{"formula": "monoclinic HfO2", "sg": "P2_1/c, #14", "case": "Ir interstitial, defect charge of +1", "xc": "DFT (r2SCAN)", "remark": "such values missed their lab check", "ΔEB(O 1s) relative to the perfect crystal (initial state, mean of 4 atoms 2.1 Å from the defect centre) [eV]": 1.12, "ΔEB(O 1s) relative to the perfect crystal (initial state, mean of 2 atoms 2.8 Å from the defect centre) [eV]": 0.07, "ΔEB(O 1s) relative to the perfect crystal (initial state, mean of 2 atoms 3.1 Å from the defect centre) [eV]": 0.21, "initial-state O 1s core-level binding energy shift relative to the pristine crystal for an atom 3.4 Å from the defect center [eV]": 0.24, "ΔEB(O 1s) relative to the perfect crystal (initial state, mean of 2 atoms 4.2 Å from the defect centre) [eV]": 0.40}
{"formula": "c-In2O3", "case": "W replacing In complexed with N replacing O, net charge +2, at the In lattice position having 6 O atoms 2.13 to 2.23 Å away", "xc": "DFT (r2SCAN)", "remark": "such values missed their lab check", "initial-state O 1s core-level binding energy shift relative to the pristine crystal for an atom 2.1 Å from the defect center [eV]": 1.48, "initial-state ΔEB(O 1s), defective minus perfect crystal, for a single atom 2.3 Å from the defect centre (lower signed value of 2 site types there) [eV]": 0.95, "initial-state O 1s core-level shift (CLS, binding-energy scale) from pristine bulk for one atom in the shell 2.3 Å from the defect center, higher in value of the shell's 2 site classes [eV]": 1.56, "initial-state O 1s core-level binding energy shift relative to the pristine crystal for an atom 2.4 Å from the defect center [eV]": 1.48, "initial-state O 1s core-level binding energy shift relative to the pristine crystal for an atom 3.2 Å from the defect center [eV]": 0.71, "initial-state ΔEB(O 1s), defective minus perfect crystal, for a single atom 3.5 Å from the defect centre (lower signed value of 2 site types there) [eV]": 0.64}
{"formula": "α-quartz SiO2", "case": "missing O atom complexed with Hf replacing Si, defect charge of 0", "xc": "DFT (r2SCAN)", "remark": "such values missed their lab check", "initial-state O 1s core-level shift (CLS, binding-energy scale) from pristine bulk for one atom in the shell 3.3 Å from the defect center, higher in value of the shell's 2 site classes [eV]": 0.30, "initial-state O 1s core-level binding energy shift relative to the pristine crystal for an atom 3.4 Å from the defect center [eV]": 0.23, "initial-state O 1s core-level binding energy shift relative to the pristine crystal for an atom 3.5 Å from the defect center [eV]": -0.04, "initial-state O 1s core-level binding energy shift relative to the pristine crystal for an atom 3.6 Å from the defect center [eV]": 0.12, "initial-state O 1s core-level binding energy shift relative to the pristine crystal for an atom 3.9 Å from the defect center [eV]": 0.02}
{"formula": "monoclinic ZrO2", "case": "interstitial O, defect charge of -2", "xc": "DFT (r2SCAN)", "remark": "such values missed their lab check", "initial-state O 1s core-level binding energy shift relative to the pristine crystal for an atom 2.7 Å from the defect center [eV]": -0.25, "initial-state ΔEB(O 1s), defective minus perfect crystal, for a single atom 3.0 Å from the defect centre (lower signed value of 2 site types there) [eV]": -0.35, "initial-state O 1s core-level shift (CLS, binding-energy scale) from pristine bulk for one atom in the shell 3.0 Å from the defect center, higher in value of the shell's 2 site classes [eV]": -0.29, "initial-state O 1s core-level binding energy shift relative to the pristine crystal for an atom 3.1 Å from the defect center [eV]": -0.24, "initial-state O 1s core-level binding energy shift relative to the pristine crystal for an atom 4.2 Å from the defect center [eV]": -0.47, "initial-state O 1s core-level binding energy shift relative to the pristine crystal for an atom 4.5 Å from the defect center [eV]": -0.58}
{"formula": "alpha-Al2O3", "sg": "R-3c", "case": "Ge on Al's site next to a vacancy of Al, charge -2", "xc": "DFT (r2SCAN)", "remark": "such values missed their lab check", "ΔEB(O 1s) relative to the perfect crystal (initial state, mean of 3 atoms 1.7 Å from the defect centre) [eV]": -0.86, "ΔEB(O 1s) relative to the perfect crystal (initial state, mean of 3 atoms 2.6 Å from the defect centre) [eV]": -0.88, "ΔEB(O 1s) relative to the perfect crystal (initial state, mean of 3 atoms 2.7 Å from the defect centre) [eV]": -0.94, "ΔEB(O 1s) relative to the perfect crystal (initial state, mean of 3 atoms 4.6 Å from the defect centre) [eV]": -0.25, "ΔEB(O 1s) relative to the perfect crystal (initial state, mean of 3 atoms 4.7 Å from the defect centre) [eV]": -1.87}
{"formula": "InGaZnO4", "sg": "P2/m, #10", "case": "Hg replacing Ga, -1 charge state, Ga and Zn arranged in ordered rows", "xc": "DFT (r2SCAN)", "remark": "such values missed their lab check", "initial-state O 1s core-level binding energy shift relative to the pristine crystal for an atom 2.2 Å from the defect center [eV]": -0.27, "ΔEB(O 1s) relative to the perfect crystal (initial state, mean of 3 atoms 2.3 Å from the defect centre) [eV]": -0.73, "initial-state O 1s core-level binding energy shift relative to the pristine crystal for an atom 2.4 Å from the defect center [eV]": -0.61, "ΔEB(O 1s) relative to the perfect crystal (initial state, mean of 3 atoms 4.1 Å from the defect centre) [eV]": -0.60}
{"formula": "ordered Hf0.5Zr0.5O2", "sg": "Pc, #7", "case": "Au replacing Hf, polar orthorhombic, layer-by-layer Hf/Zr ordering on (001), defect charge -1", "xc": "DFT (r2SCAN)", "remark": "such values missed their lab check", "initial-state O 1s core-level binding energy shift relative to the pristine crystal for an atom 2.8 Å from the defect center [eV]": -0.61, "initial-state O 1s core-level binding energy shift relative to the pristine crystal for an atom 3.2 Å from the defect center [eV]": -0.04, "initial-state O 1s core-level binding energy shift relative to the pristine crystal for an atom 3.6 Å from the defect center [eV]": -0.13}
{"formula": "anatase TiO2", "case": "missing O atom complexed with Al replacing Ti, defect charge of +1", "xc": "DFT (r2SCAN)", "remark": "such values missed their lab check; HSE06 may give another structure", "initial-state O 1s core-level binding energy shift relative to the pristine crystal for an atom 1.7 Å from the defect center [eV]": -0.01, "ΔEB(O 1s) relative to the perfect crystal (initial state, mean of 2 atoms 2.0 Å from the defect centre) [eV]": -0.20, "initial-state O 1s core-level binding energy shift relative to the pristine crystal for an atom 2.3 Å from the defect center [eV]": -0.22, "initial-state O 1s core-level binding energy shift relative to the pristine crystal for an atom 2.8 Å from the defect center [eV]": -0.13, "initial-state O 1s core-level binding energy shift relative to the pristine crystal for an atom 3.0 Å from the defect center [eV]": 0.29, "initial-state O 1s core-level binding energy shift relative to the pristine crystal, averaged over 2 atoms at 3.5 Å from the defect center (lower value of 2 inequivalent site types at that distance) [eV]": 0.02}
{"formula": "wurtzite ZnO", "sg": "P63mc", "case": "Ag on Zn's site next to interstitial H, charge 0", "xc": "DFT (r2SCAN)", "remark": "such values missed their lab check", "initial-state O 1s core-level binding energy shift relative to the pristine crystal for an atom 2.0 Å from the defect center [eV]": 1.23, "ΔEB(O 1s) relative to the perfect crystal (initial state, mean of 2 atoms 2.4 Å from the defect centre) [eV]": -0.35, "initial-state O 1s core-level binding energy shift relative to the pristine crystal for an atom 2.5 Å from the defect center [eV]": -0.28, "initial-state O 1s core-level binding energy shift relative to the pristine crystal for an atom 3.2 Å from the defect center [eV]": 0.15, "ΔEB(O 1s) relative to the perfect crystal (initial state, mean of 2 atoms 4.0 Å from the defect centre) [eV]": 0.06}
{"formula": "rutile GeO2", "sg": "P42/mnm", "case": "vacancy of Ge next to a vacancy of O, charge -2", "xc": "DFT (r2SCAN)", "remark": "such values missed their lab check", "initial-state chemical shift of the oxygen 1s binding energy with respect to the defect-free host, averaged over 2 atoms 2.9 Å from the defect centre (2nd of 3 environments at that distance in descending order of value) [eV]": -0.33, "initial-state ΔEB(O 1s) w.r.t. perfect crystal (mean of 2 atoms at r = 2.9 Å from defect center, highest-valued of 3 site types at this r) [eV]": -0.21, "ΔEB(O 1s) relative to the perfect crystal (initial state, mean of 2 atoms 3.4 Å from the defect centre) [eV]": 0.03, "initial-state Ge 2p core-level binding energy shift relative to the pristine crystal for an atom 3.5 Å from the defect center [eV]": -1.45, "initial-state O 1s core-level binding energy shift relative to the pristine crystal for an atom 3.5 Å from the defect center [eV]": -0.54, "initial-state O 1s core-level binding energy shift relative to the pristine crystal for an atom 3.6 Å from the defect center [eV]": -0.29}
{"formula": "ZrSiO4", "sg": "I41/amd", "case": "interstitial H, charge -1", "xc": "DFT (r2SCAN)", "remark": "such values missed their lab check", "ΔEB(O 1s) relative to the perfect crystal (initial state, mean of 2 atoms 2.0 Å from the defect centre) [eV]": -0.46, "ΔEB(O 1s) relative to the perfect crystal (initial state, mean of 4 atoms 2.2 Å from the defect centre) [eV]": -0.51, "ΔEB(O 1s) relative to the perfect crystal (initial state, mean of 2 atoms 3.3 Å from the defect centre) [eV]": -0.68, "ΔEB(O 1s) relative to the perfect crystal (initial state, mean of 3 atoms 3.5 Å from the defect centre) [eV]": -0.21}
{"formula": "MgO", "sg": "Fm-3m", "case": "Sn on Mg's site, charge +2", "xc": "DFT (r2SCAN)", "remark": "such values missed their lab check", "ΔEB(O 1s) relative to the perfect crystal (initial state, mean of 6 atoms 2.1 Å from the defect centre) [eV]": 1.96}